Calculated properties

Formula; Space group; Theory; Result
Sc2Ni3Si4; Cmce; r²SCAN; "ε_2^inter(3 eV) 14; ε_2^inter(5 eV) 11"
Ca2Ag7; Cmcm, #63; r²SCAN; "ε_2^inter(0.5 eV) 132; ε_2^inter(0.75 eV) 54; ε_2^inter(1 eV) 35; ε_2^inter(1.25 eV) 21; ε_2^inter(1.5 eV) 13; ε_2^inter(2 eV) 5.6"
Pd5Cu2In; I4/mmm, #139; r²SCAN; "ε_2^inter(0.5 eV) 103; ε_2^inter(0.75 eV) 65; ε_2^inter(1 eV) 46; ε_2^inter(1.25 eV) 29; ε_2^inter(1.5 eV) 25; ε_2^inter(2 eV) 17"
Ca4Mg3In; R-3m, #166; r²SCAN; "ε_2^inter(3 eV) 5.9; ε_2^inter(5 eV) 2.1"
Ca3YIn2; Pmc21; r²SCAN; "ε_2^inter(0.5 eV) 38; ε_2^inter(0.75 eV) 34; ε_2^inter(1 eV) 29; ε_2^inter(1.25 eV) 34; ε_2^inter(1.5 eV) 25; ε_2^inter(2 eV) 16"
Ca2Ag2Au3; C2/m, #12; r²SCAN; "ε_2^inter(0.5 eV) 69; ε_2^inter(0.75 eV) 48; ε_2^inter(1 eV) 31; ε_2^inter(1.25 eV) 27; ε_2^inter(1.5 eV) 21; ε_2^inter(2 eV) 10"
BaIrSn2Ge; I4mm; r²SCAN; "ε_2^inter(3 eV) 13; ε_2^inter(5 eV) 8.7"
Y2Pt3AgSn4; P-4m2; r²SCAN; "ε_2^inter(3 eV) 12; ε_2^inter(5 eV) 7.0"